BiGaO₂Te (I4mm)
functional: DFT-PBE
mass density: 8.031 g/cm^3
mean nearest-neighbour (NN) spacing: 2.383 Å
lattice constant a: 3.780 Å
lattice parameter c: 12.68 Å
average distance from the Ga site to its 4 nearest neighbors: 2.081 Å

SnSi₂ (P6/mmm)
functional: DFT-r2SCAN
mass density: 4.778 g/cm^3
mean nearest-neighbour (NN) spacing: 2.634 Å
lattice constant a: 4.112 Å
shortest interatomic distance involving Sn: 3.153 Å

LaAuO₂ (P6₃/mmc)
functional: DFT-PBE
mass density: 7.765 g/cm^3
mean nearest-neighbour (NN) spacing: 2.126 Å
lattice constant a: 3.895 Å
lattice parameter c: 11.97 Å
average distance from the La site to its 6 nearest neighbors: 2.451 Å

B₃N₂Sb (P-6m2)
functional: rev-vdW-DF2
mass density: 4.048 g/cm^3
mean nearest-neighbour (NN) spacing: 1.907 Å
lattice constant a: 2.655 Å
lattice parameter c: 24.49 Å
average distance from the Sb site to its 3 nearest neighbors: 2.655 Å

RuIn (Pm-3m)
functional: DFT-PBEsol
mass density: 11.06 g/cm^3
mean nearest-neighbour (NN) spacing: 2.761 Å
lattice constant a: 3.188 Å
average distance from the Ru site to its 8 nearest neighbors: 2.761 Å

GaP (P-6m2)
functional: DFT-PBEsol
mass density: 4.891 g/cm^3
mean nearest-neighbour (NN) spacing: 2.578 Å
lattice constant a: 3.575 Å
lattice parameter c: 3.090 Å
shortest interatomic distance involving Ga: 2.578 Å
observed: GaP (F-43m): density = 4.1297 g/cm³ (single crystal, 300 K)

MgPd3 (Cmmm)
functional: DFT-PBE
mass density: 9.144 g/cm^3
mean nearest-neighbour (NN) spacing: 2.764 Å
lattice constant a: 5.728 Å
lattice constant b: 7.405 Å
lattice parameter c: 2.942 Å
average distance from the Pd site to its 12 nearest neighbors: 2.810 Å

Zn₂Mg₂S₃Se (P3m1)
functional: DFT-r2SCAN
mass density: 3.359 g/cm^3
mean nearest-neighbour (NN) spacing: 2.398 Å
lattice constant a: 3.958 Å
lattice parameter c: 12.92 Å
average distance from the Mg site to its 4 nearest neighbors: 2.437 Å

BiNaSe₂ (P4/mmm)
functional: DFT-PBE
mass density: 6.124 g/cm^3
mean nearest-neighbour (NN) spacing: 2.902 Å
lattice constant a: 4.268 Å
lattice parameter c: 5.803 Å
average distance from the Se site to its 6 nearest neighbors: 2.979 Å
observed: BiNaSe2 (NaCl type, disordered cations, Fm-3m): density = 6.4 g/cm³ (powder, pycnometer)

ZrAu₂BaSe₄ (Imm2)
functional: DFT-PBE
mass density: 6.122 g/cm^3
mean nearest-neighbour (NN) spacing: 2.669 Å
lattice constant a: 5.213 Å
lattice constant b: 5.403 Å
lattice parameter c: 18.07 Å
average distance from the Ba site to its 5 nearest neighbors: 3.313 Å

WReS2Te2 (P3m1)
functional: rVV10
mass density: 8.709 g/cm^3
mean nearest-neighbour (NN) spacing: 2.548 Å
lattice constant a: 3.375 Å
lattice parameter c: 13.33 Å
average distance from the Re site to its 6 nearest neighbors: 2.607 Å

InAgSe₂ (I4/mcm)
functional: DFT (LDA)
mass density: 7.352 g/cm^3
mean nearest-neighbour (NN) spacing: 2.713 Å
lattice constant a: 7.257 Å
lattice parameter c: 6.531 Å
average distance from the Ag site to its 14 nearest neighbors: 3.270 Å
observed: InAgSe2 (chalcopyrite, I-42d): density = 5.81 g/cm³ (X-ray)